Ge1 Pb3 Se4 (space group I4/mmm, no. 139)
functional: rev-vdW-DF2
remark: doubtful: the cell and its end members may not have kept one structure
energy of mixing from PbSe and GeSe in the I4/mmm structure: 36.70 meV/atom